Calculations on the model's 19 Si atoms bonded to four O in the amorphous SiO2 in a stack of nitrided SiO2 on Si0.75Ge0.25(110) strained to Si with PBEsol on HSE06 geometries (remark: atoms' shifts narrowly missed their lab check; one small model of the interface; the frozen core made Si's shifts 12% too large in test molecules; includes this model's interface dipole) yield an average Si 2p binding-energy shift in the initial-state approximation, referenced to the mean of the silicon atoms inside the Si0.75Ge0.25 of 1.31 eV, a minimum Si 2p binding-energy shift in the initial-state approximation, referenced to the mean line inside the Si0.75Ge0.25 of 0.98 eV and a highest initial-state contribution to the Si 2p XPS shift from the mean line inside the Si0.75Ge0.25 of 1.67 eV.

Calculations on the aqueous ligand substitution [MoCl3(OH)(H2O)2] + H⁺ + Cl⁻ → [MoCl4(H2O)2] + H2O with ωB97M-V/SMD//B3LYP-D4 with 12 explicit outer waters (remark: not checked against measurements, and ωB97M-V/SMD's mean absolute error on binding constants is 1.8 log units) yield a log K value for the reaction at 25 °C of -5.4 and a standard reaction free energy ΔG° at 25 °C of 30.6 kJ/mol.

Calculations on an isolated pair of neutral As and Lu atoms (lowest electronic state found, relative to the separate atoms) with scalar-relativistic PBE0 (remark: not checked against measurements) yield an energy relative to the separated atoms at R = 1.4 Å of 30.56 eV, an energy relative to the separated atoms at R = 1.5 Å of 19.61 eV, an energy relative to the separated atoms at R = 1.6 Å of 12.24 eV, an energy relative to the separated atoms at R = 1.8 Å of 3.528 eV, an energy relative to the separated atoms at R = 2 Å of -0.600 eV and an energy relative to the separated atoms at R = 2.2 Å of -2.241 eV.

With LDA on r²SCAN+rVV10 geometries, we obtain for a protonic defect bonded to O at the (010) 180° domain wall of ferroelectric orthorhombic HfO2 (space group Pca2₁) (defect of charge +1 at the 3-coordinated O site (0.25, 0.75, 0.25) in paraelectric parent coordinates, one per 53 Å² of wall, tetragonal pattern unreversed, polar layers unshifted) (remark: not checked against measurements; the proton changes its anion as the wall passes; uncorrected for its images' field, which can attract the wall) an absolute difference in defect energy between the two domains of 0.008 eV.

With CCSD(T)//ωB97X-D3(BJ), we obtain for the gas-phase dissociation MeCp → C6H6 (SMILES CC1=CC=C[C]1) + H (parent molecule: methylcyclopentadienyl radical) (remark: not checked against measurements) a D_0 of 4.85 eV.

Calculations on an O atom (neighbours Zn at 2.03 Å (which has 4 O), In at 2.05 Å (4 O), In at 2.10 Å (5 O); 2.81 Å from the defect) at an O vacancy holding one H (charge +1; as H on metal; the missing O was bonded to 3 In and 1 Ga; nearest metals Ga at 1.9 Å, In at 2.3 Å, In at 2.4 Å, In at 2.5 Å and In at 3.0 Å) in amorphous InGaZnO4 with a low mass density of 5.53 g cm⁻³ with r²SCAN (remark: such values missed their lab check; a learned potential made the glass) yield a ¹⁷O C_Q of 6.60 MHz and an electric field gradient asymmetry parameter of 0.35.

With r²SCAN+rVV10 on rescaled r²SCAN geometries, we obtain for interstitial B in copper in No. 225 (preferred site, B with 6 Cu nearest neighbors, B2H6 as B source and H2 as by-product) (remark: the same calculation in r2SCAN missed its lab check on heats of solution) a solution energy without ZPE correction of 1.79 eV and a dissolution energy with r2SCAN zero-point correction of 1.46 eV.

Calculations on the etch step CH2F2(g) → CH2F (on 1 N) + F (on 1 Si) (CH2F2 breaking its C-F bond) on pristine (0001) facet of β-phase Si3N4 (1.50 nm² surface cell) with transition-state theory on HSE06-D3(BJ)//r²SCAN+rVV10 (remark: not checked against measurements; the surface is metastable, as it has a lower form) yield a log10 of the rate constant in s⁻¹ for passage from the adsorbed state through the TS at 25 °C of 8.3, a log10 of the rate constant in s⁻¹ for passage from the adsorbed state through the TS at 250 °C of 10.2 and a log10 of the rate constant in s⁻¹ for passage from the adsorbed state through the TS at 600 °C of 11.3.

Calculations on the reaction COOH* → CO2* + H* on Co(0001) with optB88-vdW//rev-vdW-DF2 (remark: not checked against measurements) yield a reaction energy with each species adsorbed separately of -0.21 eV.

With optB88-vdW//rev-vdW-DF2, we obtain for ZrI4 in C2/c (remark: not checked against measurements; has imaginary modes) a harmonic formation enthalpy at 298 K relative to solid Zr and gaseous I2 at 1 bar of -1.310 eV atom⁻¹.

With HSE, we obtain for As_i migration in 4H-silicon carbide in No. 186 (path: the lowest for long-range travel within one plane, charge +1) (remark: a change of spin could lower the barrier; a rival form or path lies close; the supercell may bias an open shell's anisotropy; not checked against measurements) a slope of migration energy vs. tensile biaxial strain in the (001) plane of 36 meV/%, a min. dE_m/dε over orientations (uniaxial stress ∥ [100], tensile ε > 0) of 10 meV/% and a largest (most positive) strain coefficient of the migration energy among orientations, under uniaxial tension along [100] of 23 meV/%.

Calculations on the reaction Si-H* + PH3 → Si-PH2* + H2 on Si(100)-2×1:H, with a single H on every dimer atom (1.18 nm² supercell) with ωB97M-V//r²SCAN+rVV10 (remark: r2SCAN+rVV10 missed its lab check on barriers) yield an activation barrier from the adsorbed state of 2.60 eV and an energy of the transition state with respect to the separated reactants of 2.31 eV.